Calculated properties

Calculations on gaseous Mg(SiMe3)2 (name: bis(trimethylsilyl)magnesium) with G0W0@ωB97X-D3(BJ)//ωB97X-D3(BJ) (remark: not checked against measurements) yield an ionization energy of occupied level 8, counted from the highest, degenerate levels grouped of 22.5 eV. Calculations on gaseous GaF2Br (name: bromodifluorogallium) with G0W0@ωB97X-D3(BJ)//ωB97X-D3(BJ) (remark: not checked against measurements) yield an ionization energy of occupied level 8, counted from the highest, degenerate levels grouped of 25.2 eV, an ionization energy of occupied level 9, counted from the highest, degenerate levels grouped of 28.7 eV, an ionization energy of occupied level 10, counted from the highest, degenerate levels grouped of 28.7 eV and an ionization energy of occupied level 11, counted from the highest, degenerate levels grouped of 36.4 eV. With G0W0@ωB97X-D3(BJ)//ωB97X-D3(BJ), we obtain for gaseous SnCl3(NMe2) (name: trichloro(dimethylamido)tin) (remark: not checked against measurements) an ionization energy of occupied level 8, counted from the highest, degenerate levels grouped of 13.8 eV, an ionization energy of occupied level 9, counted from the highest, degenerate levels grouped of 14.5 eV, an ionization energy of occupied level 10, counted from the highest, degenerate levels grouped of 15.8 eV, an ionization energy of occupied level 11, counted from the highest, degenerate levels grouped of 15.9 eV, an ionization energy of occupied level 12, counted from the highest, degenerate levels grouped of 16.1 eV and an ionization energy of occupied level 13, counted from the highest, degenerate levels grouped of 17.5 eV. With G0W0@ωB97X-D3(BJ)//ωB97X-D3(BJ), we obtain for gaseous InMe2(NEt2) (name: (diethylamido)dimethylindium) (remark: not checked against measurements) an ionization energy of occupied level 8, counted from the highest, degenerate levels grouped of 13.9 eV, an ionization energy of occupied level 9, counted from the highest, degenerate levels grouped of 14.5 eV, an ionization energy of occupied level 10, counted from the highest, degenerate levels grouped of 15.5 eV, an ionization energy of occupied level 11, counted from the highest, degenerate levels grouped of 16.1 eV, an ionization energy of occupied level 12, counted from the highest, degenerate levels grouped of 18.4 eV and an ionization energy of occupied level 13, counted from the highest, degenerate levels grouped of 20.4 eV. With G0W0@ωB97X-D3(BJ)//ωB97X-D3(BJ), we obtain for gaseous GaPhCl2 (name: dichloro(phenyl)gallium) (remark: not checked against measurements) an ionization energy of occupied level 8, counted from the highest, degenerate levels grouped of 13.1 eV, an ionization energy of occupied level 9, counted from the highest, degenerate levels grouped of 13.9 eV, an ionization energy of occupied level 10, counted from the highest, degenerate levels grouped of 14.9 eV, an ionization energy of occupied level 11, counted from the highest, degenerate levels grouped of 15.4 eV, an ionization energy of occupied level 12, counted from the highest, degenerate levels grouped of 15.4 eV and an ionization energy of occupied level 13, counted from the highest, degenerate levels grouped of 16.0 eV. With G0W0@ωB97X-D3(BJ)//ωB97X-D3(BJ), we obtain for gaseous Ga(OEt) (name: ethoxogallium) (remark: not checked against measurements) an ionization energy of occupied level 8, counted from the highest, degenerate levels grouped of 20.2 eV, an ionization energy of occupied level 9, counted from the highest, degenerate levels grouped of 23.8 eV, an ionization energy of occupied level 10, counted from the highest, degenerate levels grouped of 25.9 eV, an ionization energy of occupied level 11, counted from the highest, degenerate levels grouped of 26.0 eV and an ionization energy of occupied level 12, counted from the highest, degenerate levels grouped of 29.9 eV. Calculations on gaseous AlH2(OSiH3) (name: dihydrido(siloxo)aluminium) with G0W0@ωB97X-D3(BJ)//ωB97X-D3(BJ) (remark: not checked against measurements) yield an ionization energy of occupied level 8, counted from the highest, degenerate levels grouped of 30.3 eV. With G0W0@ωB97X-D3(BJ)//ωB97X-D3(BJ), we obtain for gaseous SI2 (name: sulfur diiodide) (remark: not checked against measurements) an ionization energy of occupied level 8, counted from the highest, degenerate levels grouped of 21.9 eV and an ionization energy of occupied level 9, counted from the highest, degenerate levels grouped of 24.4 eV. With G0W0@ωB97X-D3(BJ)//ωB97X-D3(BJ), we obtain for gaseous AlMe2(dmae) (name: (2-dimethylaminoethoxo)dimethylaluminium) (remark: not checked against measurements) an ionization energy of occupied level 8, counted from the highest, degenerate levels grouped of 13.4 eV, an ionization energy of occupied level 9, counted from the highest, degenerate levels grouped of 13.5 eV, an ionization energy of occupied level 10, counted from the highest, degenerate levels grouped of 14.2 eV, an ionization energy of occupied level 11, counted from the highest, degenerate levels grouped of 14.6 eV, an ionization energy of occupied level 12, counted from the highest, degenerate levels grouped of 14.9 eV and an ionization energy of occupied level 13, counted from the highest, degenerate levels grouped of 15.7 eV. Calculations on gaseous SbCl2(NiPr2) (name: dichloro(diisopropylamido)antimony) with G0W0@ωB97X-D3(BJ)//ωB97X-D3(BJ) (remark: not checked against measurements) yield an ionization energy of occupied level 8, counted from the highest, degenerate levels grouped of 12.5 eV, an ionization energy of occupied level 9, counted from the highest, degenerate levels grouped of 13.0 eV, an ionization energy of occupied level 10, counted from the highest, degenerate levels grouped of 13.2 eV, an ionization energy of occupied level 11, counted from the highest, degenerate levels grouped of 13.6 eV, an ionization energy of occupied level 12, counted from the highest, degenerate levels grouped of 14.3 eV and an ionization energy of occupied level 13, counted from the highest, degenerate levels grouped of 14.7 eV. With G0W0@ωB97X-D3(BJ)//ωB97X-D3(BJ), we obtain for gaseous SnEt4 (name: tetraethyltin) (remark: not checked against measurements) an ionization energy of occupied level 8, counted from the highest, degenerate levels grouped of 14.7 eV, an ionization energy of occupied level 9, counted from the highest, degenerate levels grouped of 15.3 eV, an ionization energy of occupied level 10, counted from the highest, degenerate levels grouped of 15.5 eV, an ionization energy of occupied level 11, counted from the highest, degenerate levels grouped of 19.9 eV, an ionization energy of occupied level 12, counted from the highest, degenerate levels grouped of 20.2 eV and an ionization energy of occupied level 13, counted from the highest, degenerate levels grouped of 23.8 eV. Calculations on gaseous GaCl2(OH) (name: dichloro(hydroxo)gallium) with G0W0@ωB97X-D3(BJ)//ωB97X-D3(BJ) (remark: not checked against measurements) yield an ionization energy of occupied level 8, counted from the highest, degenerate levels grouped of 17.7 eV, an ionization energy of occupied level 9, counted from the highest, degenerate levels grouped of 25.1 eV, an ionization energy of occupied level 10, counted from the highest, degenerate levels grouped of 25.5 eV, an ionization energy of occupied level 11, counted from the highest, degenerate levels grouped of 28.1 eV, an ionization energy of occupied level 12, counted from the highest, degenerate levels grouped of 28.1 eV and an ionization energy of occupied level 13, counted from the highest, degenerate levels grouped of 31.5 eV. Calculations on gaseous MgCl(OMe) (name: chloro(methoxo)magnesium) with G0W0@ωB97X-D3(BJ)//ωB97X-D3(BJ) (remark: not checked against measurements) yield an ionization energy of occupied level 8, counted from the highest, degenerate levels grouped of 29.8 eV. With G0W0@ωB97X-D3(BJ)//ωB97X-D3(BJ), we obtain for gaseous ZnMe2(NCMe) (name: (acetonitrile)dimethylzinc) (remark: not checked against measurements) an ionization energy of occupied level 8, counted from the highest, degenerate levels grouped of 15.5 eV, an ionization energy of occupied level 9, counted from the highest, degenerate levels grouped of 15.6 eV, an ionization energy of occupied level 10, counted from the highest, degenerate levels grouped of 15.7 eV, an ionization energy of occupied level 11, counted from the highest, degenerate levels grouped of 16.7 eV, an ionization energy of occupied level 12, counted from the highest, degenerate levels grouped of 18.1 eV and an ionization energy of occupied level 13, counted from the highest, degenerate levels grouped of 20.7 eV. With G0W0@ωB97X-D3(BJ)//ωB97X-D3(BJ), we obtain for gaseous InH2(iPr) (name: dihydrido(isopropyl)indium) (remark: not checked against measurements) an ionization energy of occupied level 8, counted from the highest, degenerate levels grouped of 15.3 eV, an ionization energy of occupied level 9, counted from the highest, degenerate levels grouped of 18.9 eV, an ionization energy of occupied level 10, counted from the highest, degenerate levels grouped of 22.2 eV, an ionization energy of occupied level 11, counted from the highest, degenerate levels grouped of 23.9 eV, an ionization energy of occupied level 12, counted from the highest, degenerate levels grouped of 24.3 eV and an ionization energy of occupied level 13, counted from the highest, degenerate levels grouped of 24.8 eV. Calculations on gaseous SiHMeCl2 (name: dichloro(methyl)silane) with G0W0@ωB97X-D3(BJ)//ωB97X-D3(BJ) (remark: not checked against measurements) yield an ionization energy of occupied level 8, counted from the highest, degenerate levels grouped of 23.3 eV, an ionization energy of occupied level 9, counted from the highest, degenerate levels grouped of 25.2 eV and an ionization energy of occupied level 10, counted from the highest, degenerate levels grouped of 25.9 eV. With G0W0@ωB97X-D3(BJ)//ωB97X-D3(BJ), we obtain for gaseous AsH2(vinyl) (name: vinylarsine) (remark: not checked against measurements) an ionization energy of occupied level 8, counted from the highest, degenerate levels grouped of 20.7 eV and an ionization energy of occupied level 9, counted from the highest, degenerate levels grouped of 24.6 eV. With G0W0@ωB97X-D3(BJ)//ωB97X-D3(BJ), we obtain for gaseous SiMe(OH) (name: hydroxo(methyl)silicon) (remark: not checked against measurements) an ionization energy of occupied level 8, counted from the highest, degenerate levels grouped of 22.6 eV and an ionization energy of occupied level 9, counted from the highest, degenerate levels grouped of 31.5 eV. With G0W0@ωB97X-D3(BJ)//ωB97X-D3(BJ), we obtain for gaseous In(EtCp)Me2 (name: (ethylcyclopentadienyl)dimethylindium) (remark: not checked against measurements) an ionization energy of occupied level 8, counted from the highest, degenerate levels grouped of 13.9 eV, an ionization energy of occupied level 9, counted from the highest, degenerate levels grouped of 14.5 eV, an ionization energy of occupied level 10, counted from the highest, degenerate levels grouped of 15.2 eV, an ionization energy of occupied level 11, counted from the highest, degenerate levels grouped of 16.3 eV, an ionization energy of occupied level 12, counted from the highest, degenerate levels grouped of 17.1 eV and an ionization energy of occupied level 13, counted from the highest, degenerate levels grouped of 17.6 eV. Calculations on gaseous MgCp2(OH2) (name: aquabis(cyclopentadienyl)magnesium) with G0W0@ωB97X-D3(BJ)//ωB97X-D3(BJ) (remark: not checked against measurements) yield an ionization energy of occupied level 8, counted from the highest, degenerate levels grouped of 14.0 eV, an ionization energy of occupied level 9, counted from the highest, degenerate levels grouped of 16.7 eV, an ionization energy of occupied level 10, counted from the highest, degenerate levels grouped of 17.0 eV, an ionization energy of occupied level 11, counted from the highest, degenerate levels grouped of 17.4 eV, an ionization energy of occupied level 12, counted from the highest, degenerate levels grouped of 20.3 eV and an ionization energy of occupied level 13, counted from the highest, degenerate levels grouped of 21.9 eV. Calculations on gaseous GeH3(CF3) (name: (trifluoromethyl)germane) with G0W0@ωB97X-D3(BJ)//ωB97X-D3(BJ) (remark: not checked against measurements) yield an ionization energy of occupied level 8, counted from the highest, degenerate levels grouped of 20.5 eV, an ionization energy of occupied level 9, counted from the highest, degenerate levels grouped of 23.4 eV, an ionization energy of occupied level 10, counted from the highest, degenerate levels grouped of 38.0 eV and an ionization energy of occupied level 11, counted from the highest, degenerate levels grouped of 40.6 eV. With G0W0@ωB97X-D3(BJ)//ωB97X-D3(BJ), we obtain for gaseous GaMe(AsH3) (name: (arsine)(methyl)gallium) (remark: not checked against measurements) an ionization energy of occupied level 8, counted from the highest, degenerate levels grouped of 25.3 eV.